DFT results

formula, system, functional, remark, tensile surface stress along the 5.23 Å in-plane lattice vector (compression negative) [N/m], surface stress component perpendicular to the 5.23 Å axis (positive in tension) [N/m], absolute value of the shear surface stress τxy with x parallel to the 5.23 Å lattice vector [N/m]
unsupported 8-cation-layer ZrO2 (-101) slab cleaved from the monoclinic P21/c phase, after adsorption of 1 NH3 per 35 Å² on each of the two surfaces, r2SCAN+rVV10, not checked against measurements, -1.61, 4.10, 0.00